## a-InZnO (In:Zn = 1:5), 12 O atoms (those within 4 Å of the defect) at an O vacancy (charge +2; the missing O was bonded to 3 In and 2 Zn; nearest metals In at 2.5 Å, In at 2.5 Å, Zn at 2.5 Å, In at 2.6 Å and Zn at 2.7 Å)
r2SCAN results
remark: not checked against measurements; a learned potential made the glass; without the cell's charged background, about 0.2 eV higher per unit of positive charge
average initial-state O 1s core-level binding energy shift relative to the same atoms in the defect-free structure: 0.28 eV

## CH3NCCH2 adsorbed on Al/Ni-terminated NiAl(110)
r²SCAN+rVV10//rev-vdW-DF2 results
remark: the same calculation in rev-vdW-DF2 missed its lab check on binding energies
ΔG_ads (harmonic approximation, 200 °C, 10 Pa): -0.74 eV
ΔG_ads (harmonic approximation, 300 °C, 10 Pa): -0.44 eV
ΔG_ads (harmonic approximation, 400 °C, 10 Pa): -0.15 eV

## surface decomposition of AlBrI* to AlBr* + I* on the Al termination of Al3Ta(110)
harmonic transition-state theory on optB88-vdW//rev-vdW-DF2 results
remark: the same calculation in rev-vdW-DF2 missed its lab check on barriers
log10 of the rate constant of the forward reaction in s⁻¹ at 200 °C: 6.6
log10 of the rate constant of the forward reaction in s⁻¹ at 300 °C: 7.6
log10 of the rate constant of the forward reaction in s⁻¹ at 400 °C: 8.3

## GaAs (F-43m) with 6.25% of the As atoms replaced by Te (1.4×10²¹ cm⁻³), neutral dopants in a periodic supercell, undoped r2SCAN lattice parameters, without SOC
r2SCAN results
remark: the same calculation in HSE06 missed its lab check; the sampled k-points may miss some valleys
Fermi energy referenced to the VBM: 1.810 eV
shift of the absorption edge to higher energy: 0.968 eV
electron optical effective mass: 0.236 m_e
bare plasma frequency ωp: 2.83 eV